{"formula": "Zn3HfTi2N6", "sg": "C2/m", "xc": "r²SCAN", "volume per atom [Å³ per atom]": 10.3}
{"formula": "Cu2HgO3", "sg": "R-3m", "xc": "LDA", "remark": "doubtful: it includes the strain energy of another functional's geometry", "ΔEf [eV atom⁻¹]": -0.64}
{"formula": "MgZn7SSe7", "sg": "P3m1", "xc": "r2SCAN+rVV10", "orientationally averaged effective hole mass (harmonic average) [m0]": 0.416}
{"formula": "KAg2Sb", "sg": "Fm-3m", "xc": "PBEsol", "ΔEf [eV atom⁻¹]": 0.04}
{"formula": "Rb2LiIrO6", "sg": "Fm-3m", "xc": "GW (G0W0 from r2SCAN)", "threshold energy for strong absorption (10 per micrometer) [eV]": 2.236, "reflectance R at λ = 589 nm [%]": 34.76, "refractive index at 589 nm": 3.843, "extinction coefficient at 589 nm": 0.325, "refractive index at 193 nm": 1.772, "extinction coefficient at 193 nm": 0.005}
{"formula": "ordered KAl0.5Ga0.5Te2", "sg": "I-42m", "xc": "r2SCAN+D3(BJ)-ATM", "low-frequency dielectric constant": 9.3}
{"formula": "VIr", "sg": "I41/amd", "xc": "LDA", "ΔEf [eV atom⁻¹]": -0.42}
{"formula": "AgInGa4S4Se4", "sg": "P-42m", "xc": "HSE06", "mass per unit volume [g cm⁻³]": 4.574, "nearest-neighbor distance averaged over all atoms [Å]": 2.401, "lattice parameter a [Å]": 5.388, "length of lattice vector c [Å]": 11.83, "average distance between In and its 4 nearest neighbours [Å]": 2.477, "average distance between Ga and its 4 nearest neighbours [Å]": 2.375}